Simulation summary

Task: estimate the r²SCAN result for the (100) surface of CoGe (Pnma) (8.0 Å film).
Answer: workfunction 4.78 eV

Task: estimate the HSE06 result for AuIn(10-10) surface (P6_3/mmc) (t_film = 14.9 Å).
Answer: workfunction 3.86 eV

Q: What does r²SCAN give for Ca2In2Bi3(001) surface (C2/m) (t_film = 10.5 Å)?
A: The workfunction is 4.02 eV.

Q: What does HSE06 give for Sr2LaRh(11-20) surface (R3m) (t_film = 10.4 Å)?
A: The workfunction is 2.49 eV.

Task: estimate the r²SCAN result for Hf6NiSe2(10-10) surface (P-62m) (t_film = 19.0 Å).
Answer: workfunction 3.81 eV

Q: What does BEEF-vdW give for AgCu3(110) surface (P4/mmm) (t_film = 9.5 Å) (remark: doubtful)?
A: The workfunction is 4.61 eV.

Q: What does HSE12s give for VNi3(100) surface (Pmmn) (t_film = 4.0 Å)?
A: The workfunction is 4.96 eV.

Task: estimate the HISS+SOC result for the (100) surface of TiW2NbO8 (Cmmm) (10.1 Å film).
Answer: workfunction 3.83 eV

Task: estimate the PBEsol result for the point defect Bi_Te in a sheet of Te2SeO7 (1 out of 8).
Answer: workfunction 8.16 eV

Task: estimate the HISS result for Br substituting for Se in a sheet of Pd2Te2SeS (1 in 4) (remark: doubtful).
Answer: workfunction 6.45 eV

Task: estimate the PBEsol result for Ta3WMo8(001) surface (Immm) (t_film = 9.5 Å).
Answer: workfunction 4.14 eV

Q: What does HSE12s give for Cu2InSn(100) surface (Pmmn) (t_film = 8.1 Å)?
A: The workfunction is 4.42 eV.

Task: estimate the LDA result for rhombohedral polonium(10-10) surface (t_film = 12.4 Å).
Answer: workfunction 4.43 eV

Task: estimate the PBEsol result for Co2NiAl4(11-20) surface (R3m) (t_film = 6.8 Å).
Answer: workfunction 4.23 eV

Task: estimate the HSE06 result for Ti6Ta2Mo(0001) surface (P-3) (t_film = 5.6 Å).
Answer: workfunction 3.26 eV

Q: What does optB86b-vdW give for the (100) surface of SrRu2SiP (I4mm) (8.2 Å film)?
A: The workfunction is 4.09 eV.

Q: What does PBEsol give for the (100) surface of Y2Sc2Ge2N (I4/mmm) (10.6 Å film)?
A: The workfunction is 3.33 eV.

Task: estimate the HSE06 result for TiV2WN2(010) surface (Imm2) (t_film = 8.4 Å).
Answer: workfunction 3.75 eV

Task: estimate the r2SCAN+rVV10 result for the (100) surface of TiIr2 (Cmmm) (7.7 Å film).
Answer: workfunction 4.86 eV

Q: What does PBEsol give for Ti2Co3Ga(10-10) surface (P-3m1) (t_film = 3.5 Å)?
A: The workfunction is 4.11 eV.

Q: What does rVV10 give for an isolated sheet of Zr3TaSe8 (C2/m) (N = 2 layers)?
A: The workfunction is 5.20 eV.

Task: estimate the PBEsol result for ScRuIn(110) surface (I4mm) (t_film = 7.1 Å).
Answer: workfunction 4.22 eV

Q: What does HSE06 give for the point defect N_S (site 8 of 9) in a sheet of W2Mo3S9Se (with 5.56% nitrogen) (remark: doubtful)?
A: The workfunction is 5.72 eV.

Q: What does HISS give for YSc4Pd5(110) surface (P4/mmm) (t_film = 7.0 Å)?
A: The workfunction is 3.54 eV.

Q: What does r2SCAN+SOC give for La2GaAl5(010) surface (Amm2) (t_film = 6.6 Å)?
A: The workfunction is 3.37 eV.

Task: estimate the HSEsol+SOC result for RuPt2Ni2Al5(110) surface (P4mm) (t_film = 4.2 Å).
Answer: workfunction 4.99 eV

Task: estimate the PBEsol result for Rh8Ni(110) surface (I4/mmm) (t_film = 16.9 Å).
Answer: workfunction 5.25 eV

Q: What does rev-vdW-DF2 give for an isolated sheet of Pd5SnTe2 (I4/mmm) (N = 2 layers)?
A: The workfunction is 4.53 eV.

Task: estimate the mBEEF result for ScNbN2(11-20) surface (P6_3/mmc) (t_film = 4.6 Å).
Answer: workfunction 3.32 eV

Q: What does r²SCAN give for Sr2Pd(001) surface (Pnma) (t_film = 9.6 Å)?
A: The workfunction is 2.40 eV.

Q: What does r²SCAN give for LaRuSn(001) surface (C2/m) (t_film = 9.9 Å)?
A: The workfunction is 2.75 eV.

Task: estimate the HISS result for YGeBi(001) surface (Cmcm) (t_film = 12.4 Å).
Answer: workfunction 3.80 eV